Simulation summary

Task: estimate the optB86b-vdW result for Sc$_2$CoRu$_2$Ir (C2/m, No. 12) (remark: doubtful: it includes the strain energy of another functional's geometry).
Answer: mixing enthalpy with respect to R$\bar{3}$m Sc$_2$Ru$_3$Ir and R$\bar{3}$m Sc$_2$Co$_3$Ir -3.468 meV per atom